Calculated properties

We ran DFT (PBEsol) on cubic BaPbLaPO₆ (#216) (+2% biaxial strain parallel to (001)) and found that its atomic volume is 13.8 Å^3/atom.